Simulation summary

[r2SCAN+rVV10 on rev-vdW-DF2 geometries] pristine Al(111), ordered monolayer of the carboxylic acid C12H22O2 (R-COOH → RCOO* + ½ H2, R = undec-10-enyl), 4.15 molecules/nm², 2 per cell (remark: this kind of calculation missed its lab check; such changes were mostly too negative; a thicker slab binds a little more weakly): work function shift relative to the uncoated surface = -1.41 eV
[r2SCAN+rVV10 on rescaled PBEsol geometries] cubic nickel (space group Fm-3m, cubic), large single-layer 2D island on the (111) terrace, unreconstructed, Wulff construction at 0 K from the close-packed A (square microfacet) and B (triangular microfacet) steps and the open step along [11-2] (remark: this method missed its lab check): island width ratio w_max/w_min = 1.15, relative contribution of A-type edges to the island's boundary length = 41 %, total B-step length normalized to the island perimeter = 59 %, relative contribution of open step edges parallel to [11-2] to the island's boundary length = 0.0 %
[LAK on r2SCAN geometries] amorphous indium-gallium oxide (2:1 In:Ga), O atom (bonded to 3 In and 1 Ga; 3.83 Å from the defect) at interstitial H (charge +1; as a hydroxyl; nearest metals Ga at 2.4 Å, Ga at 2.4 Å, Ga at 2.4 Å, In at 2.8 Å and In at 2.9 Å) (remark: such values missed their lab check; a learned potential made the glass): electric quadrupole coupling constant C_Q of the O-17 nucleus = 2.82 MHz
[HSE06 on r2SCAN geometries] amorphous indium gallium zinc oxide with an atomic ratio of In:Ga:Zn = 10:1:1, In atom (bonded to 5 O; 3.94 Å from the defect) at interstitial H (charge +1; as a hydroxyl; nearest metals In at 2.5 Å, In at 2.6 Å, In at 2.6 Å, In at 2.7 Å and In at 3.2 Å) (remark: such values missed their lab check, which had only other elements; a learned potential made the glass): nuclear quadrupole interaction constant C_Q(¹¹⁵In) = 162 MHz
[r2SCAN + Kubo-Greenwood on PBEsol geometries] cubic hafnium nitride (space group Fm-3m, cubic), randomly distributed substitutional F on N sites, mean over directions with stationary atoms, defect-to-lattice-site ratio 12.0:100, or 24% of the nitrogen positions (remark: the lattice partly rebuilt itself on relaxing; a cell changed shape, which a film might not allow): residual resistivity ρ0 = 165 μΩ cm, residual resistivity per unit defect concentration = 14 μΩ cm per % of sites
[rev-vdW-DF2] otherwise H-covered Si(110), band of the twist of SiH2 bonded to C and Ge (mixed with the rock of CH3 bonded to Si; one mode per cell) at the reacting site after the step SiH3CH3(g) → SiH2CH3* + H* (at two bonded surface atoms (bare Ge and bare Ge)), 1.3 nm² cell (remark: not checked against measurements; the product may have lower forms): infrared band strength per cell for out-of-plane polarisation = 0.4 km/mol
[r2SCAN] amorphous In2O3, O atom (bonded to 4 In; 3.96 Å from the defect) at an O vacancy holding two H (charge +2; as one H on metal and a hydroxyl; the missing O was bonded to 3 In; nearest metals In at 2.2 Å, In at 2.3 Å, In at 2.4 Å, In at 3.2 Å and In at 3.2 Å) (remark: such values missed their lab check; a learned potential made the glass): electric quadrupole coupling constant C_Q of the O-17 nucleus = -1.59 MHz, EFG tensor asymmetry = 0.20
[optB88-vdW//rev-vdW-DF2] CH3CHNCH3* on Al/Cu-terminated θ-CuAl2(101) (remark: the same calculation in rev-vdW-DF2 missed its lab check on binding energies): harmonic-oscillator adsorption free energy at 10 Pa, 200 °C = -0.03 eV, harmonic-oscillator adsorption free energy at 10 Pa, 300 °C = 0.26 eV, harmonic-oscillator adsorption free energy at 10 Pa, 400 °C = 0.54 eV
[r2SCAN + T-matrix and Boltzmann transport] zinc oxide, carbon in an interstitial position (C_i), q = +1, spin 1/2, defects at 1×10²⁶ m⁻³, phonon-electron scattering omitted, mean over crystal directions (remark: this method missed its lab check on dopants that give free carriers; the defect's scattering is probably a little low; leaves out scattering by the defect's spin or reorientation; rough, as an atom is too loosely held to be harmonic): phonon thermal conductivity at 200 K = 45.1 W/mK, phonon thermal conductivity at 400 K = 23.4 W/mK, phonon thermal conductivity at 600 K = 15.6 W/mK
[rev-vdW-DF2] Ni(CH2CHCH2)2(a) + H(a) → Ni(CH2CHCH2)(a) + CH3CHCH2(a) on NiAl(100) (Al-terminated) (remark: this method missed its lab check; only an estimate, as no saddle converged): activation barrier from reactants adsorbed at infinite separation = 1.07 eV
[r2SCAN] hexagonal ruthenium (space group P6_3/mmc, hexagonal), interstitial-substitutional H-S pair (S on the Ru site), 96-site cell, 2.42 Å separation, no common host neighbours, H with 5 Ru neighbours (remark: not checked against measurements): binding energy of the complex (positive if association is favoured) = 0.255 eV
[r2SCAN] Ir (space group Fm-3m), cleavage through a sheet of Zr on Ir sites in the (111) plane, 3.91 Zr per nm² or 1 per 4 primitive cells of the plane, neutral cell, cut between atomic planes 2.22 Å apart (remark: not checked against measurements): change in rigid work of separation per Zr atom relative to the pure crystal = -0.01 eV, maximum traction under rigid separation = 39.9 GPa, relative change in cohesive strength (peak traction) vs. the pure crystal = -6.0 %
[HSE06] cubic yttrium oxide, silicon–nitrogen defect pair (Si_Y–N_O), charge -1, spin 1/2, on the Y site with 6 O at a mean 2.28 Å, about C1 symmetry, nucleus: O with 4 Y at 2.21 to 2.30 Å, 4.17 Å from the atom with the most spin (remark: this charge is never the stable one): ¹⁷O A_iso = -13.9 MHz, ¹⁷O anisotropic hfi parameter (A∥ − a)/2 = -2.53 MHz, Voronoi atomic spin population ρ = 0.059 electrons, spin-up minus spin-down s occupation in the atom's PAW sphere = 0.002 electrons, PAW-sphere p spin population of the atom = 0.009 electrons
[DD-r2SCAN] gallium phosphide, hydrogen–cadmium defect pair (H_i–Cd_Ga), lowest formation energy configuration for each q (remark: not checked against measurements): relaxation volume in charge state 0 = 17.6 Å3, rate of change of formation energy with (001) in-plane biaxial tensile strain at charge 0 = -114 meV/%, rate of change of the formation energy with uniaxial-stress tensile strain along [110], q = 0, lowest value over orientations = -58 meV/%, strain derivative of the defect formation energy for uniaxial stress along [110] (tensile strain positive), charge state 0, maximum over defect orientations = -54 meV/%
[RPBE//rev-vdW-DF2] reaction MoCp(CO)2(NO)* → Mo(CO)2(NO)* + (Cp)* on Mo(111) (remark: an adsorbate's ring lies on the surface, and has nearly left its metal; it probably has a faster way to split): intrinsic activation energy of the surface step, from the adsorbed reactant = 0.65 eV
[ωB97M-V/SMD//B3LYP-D4] third transition state of the Si-Ge bond rupture mechanism in the wet etching of SiGe by aqueous HF2⁻ (cluster model SiH2(GeH3)-GeH3), no further explicit waters, etchant at 1 mol/L, associative path; at this point: H transfer: Wiberg bond index of the Si–Ge bond to the leaving group = 0.03, intrinsic atomic orbital (IAO) charge on the Si center = 0.92 e, q_IAO(leaving Ge) = -0.02 e
[HSE06] Sn on Zn's site near the interface of amorphous Al2O3 on amorphous InGaZn4O7, 1.4 Å into the amorphous InGaZn4O7 from interface 2, at a site bonded to 4 O (remark: one site in one model; a metastable level; the glass itself may hold the carrier; this method missed its lab check; includes rebonding): Franck–Condon (vertical) transition level from charge +1 to 0, above Ev of a-InGaZn4O7 = 2.72 eV, relaxation energy after the vertical transition from charge +1 to 0 = 0.96 eV, Franck–Condon (vertical) transition level from charge 0 to +1, above Ev of a-InGaZn4O7 = 0.61 eV, relaxation energy after the vertical transition from charge 0 to +1 = 1.16 eV, ΔQ (+1/0) = 3.8 amu^½ Å
[r2SCAN] near-interface Ge dangling bond (three O neighbours) with an extra H, GeO2 on Ge(001), 3.6 Å from interface 2 on the amorphous GeO2 side (remark: one site in one model; this method missed its lab check): Ge–H bond length in charge state 0 = 1.514 angstrom, ωe of the Ge-H stretch, charge state 0 = 2205 cm-1, anharmonic ν̃(Ge–H) stretch, charge state 0 = 2142 cm-1, harmonic vibrational frequency of the Ge-D stretch, charge 0 = 1571 cm-1, Ge-D local vibrational mode (LVM) frequency with anharmonic correction, charge state 0 = 1538 cm-1
[r2SCAN+rVV10] polar Pca2₁ ZrO2 containing Al on 12.5% of cation sites together with compensating O-site vacancies on 3.12% of O sites, Zr28Al4O62 SQS supercell, one configuration, matched to the polar phase's (001) plane at 0% biaxial strain, own lowest-energy orientation (remark: not checked against measurements; the best-oriented polar phase is strongly distorted): shortest pseudocubic lattice parameter = 5.027 angstrom, middle pseudocubic lattice parameter = 5.038 angstrom, largest pseudocubic lattice parameter = 5.243 angstrom
[r2SCAN molecular dynamics] freestanding 1LG, one impact of a neutral 25 eV F atom, projectile launched perpendicular to the surface, aimed to miss one top-layer carbon atom by 1.10 Å and another by 1.11 Å, 0 K target, depths taken from the highest host atom, negative above it (remark: one trajectory, not a mean): change in potential energy ΔU at t = 0.6 fs = -1.36 eV, change in potential energy ΔU at t = 4.4 fs = -1.46 eV, change in potential energy ΔU at t = 8.2 fs = 0.16 eV, change in potential energy ΔU at t = 12.9 fs = 8.82 eV, change in potential energy ΔU at t = 14.8 fs = 12.71 eV, change in potential energy ΔU at t = 21.4 fs = 13.15 eV
[rev-vdW-DF2] SiH on the Si-terminated (110) surface of Mo3Si precovered with 8.9 C/nm², supercell area of 1.35 nm² (remark: the surface itself rearranges; the layer rearranges into a higher form than its reference, and a lower one may exist; may include a further rebuilding of the surface): shortest adsorbate-surface Si-Si bond length = 2.36 angstrom, d(Si_ads–Mo_surf), shortest = 2.53 angstrom, silicon–hydrogen bond length in the adsorbate = 1.51 angstrom
[r2SCAN with HSE06 band edges] zircon-type hafnium silicate, rhenium substituting for hafnium (Re_Hf) (remark: the carriers may be the host's own; a charge may not be stable): lowest stable charge state = -3 e
[r2SCAN] amorphous In-Ga-Zn oxide (In:Ga:Zn = 3:1:2), O atom (bonded to 4 In and 1 Zn; to 3 In and 1 Zn without the defect; 3.08 Å from the defect) at an O vacancy (charge 0; the missing O was bonded to 4 In; nearest metals In at 2.0 Å, In at 2.1 Å, In at 2.2 Å, In at 2.6 Å and Ga at 3.5 Å) (remark: not checked against measurements; a learned potential made the glass; includes a lasting rearrangement of the glass; with the core hole its sign may differ): initial-state O 1s binding energy relative to the average for oxygen in the defect-free film = -0.07 eV, O 1s binding energy shift without final-state effects, relative to the same atom in the absence of the defect = 0.07 eV
[HSE06-D3(BJ)//r2SCAN+rVV10] clean AlAs(001) with the β form of the centred (4×4) reconstruction, reaction P2(g) → P2* (adsorption of a growth species), cell area 1.28 nm² (remark: a bond of the slab itself opens; its k-points omit Γ, so the gap may be too wide): computed slab band gap including surface states, before adsorption = 1.64 eV, pre-adsorption slab HOMO vs. E_vac = -5.55 eV, bottom of the unoccupied states of the slab before adsorption, relative to the vacuum level = -3.92 eV, computed thin-slab gap after adsorption of the molecule = 1.58 eV, E_HOMO of the slab after adsorption, referenced to the vacuum level = -5.58 eV, lowest unoccupied level of the slab with the molecule adsorbed, relative to vacuum = -4.00 eV